Simulation summary

With r2SCAN+rVV10, we obtain for As4In6MgSe4 (F-43m, cubic) a computed bandgap energy of 0.8 eV.
With r2SCAN, we obtain for TaIr6InB (F-43m) a G of 151 GPa and a Young's modulus of 390 GPa.
With r2SCANh, we obtain for NiIn2O4 (P4122) a highest magnetic moment on any atom of 1.70 μ_B, a spontaneous magnetization of 0.00 T and a ferromagnetic stabilization energy relative to the lowest competing magnetic order of -2 meV per magnetic atom.
Calculations on pyrite-type S2Zn with HSE06 (remark: without LO-TO splitting) yield a maximum zone-center phonon frequency (no LO-TO splitting) of 526 cm-1.
With r2SCANh, we obtain for praseodymium tungsten nitride (PrWN3) (Pna2_1, orthorhombic) (remark: 4f levels left out) a computed bandgap energy of 1.8 eV.
Calculations on SnMoO4 (P213) with HSE06 yield a computed bandgap energy of 4.0 eV.
Calculations on platinum telluride (Pt5Te6) (R-3m, rhombohedral) with phonons alone in PBEsol, at 300 K, with spin-orbit coupling yield a ρph(300 K) with SOC of 21.31 uOhm cm and an electron λ_mfp (300 K, with SOC) of 8.8 nm.
Calculations on potassium nickel oxide (K3Ni5O10) (Cm, monoclinic) with r2SCAN+U yield a highest magnetic moment on any atom of 0.96 μ_B, a spontaneous magnetization of 0.00 T and a ferromagnetic stabilization energy relative to the lowest competing magnetic order of -4 meV per magnetic atom.